Calculated properties

- Cs2MgCl4 (No. 139): LAK (remark: doubtful: it includes the strain energy of another functional's geometry) ΔEf -2.33 eV atom⁻¹
- Ta3Nb5Co8 (Cm): vdW-DF2 (remark: doubtful: it includes the strain energy of another functional's geometry) ΔEf -0.17 eV atom⁻¹